Calculated properties

formula; symmetry; case; functional; birefringence at 532 nm; shortest phase-matched harmonic [nm]
orthorhombic LiNO3·H2O; Imm2, no. 44; wavelength: 532; crystal optics for second-harmonic generation (r²SCAN's bands, shifted to HSE06's gap); 0.208; 251